First-principles data

With DFT-r2SCAN, we obtain for Ba2ScTaO6 (P4/mmm) a lattice constant a of 4.108 angstrom, a c of 8.335 angstrom, a density of 7.043 g/cm3 and an average nearest-neighbor distance ⟨d_NN⟩ of 2.173 angstrom.